First-principles data

Tl2SiSe3 (P-1)
functional: r2SCAN+rVV10
wavenumber of the lowest optical phonon at the Γ point: 27 cm^-1
maximum zone-center phonon frequency with LO-TO splitting: 468 cm^-1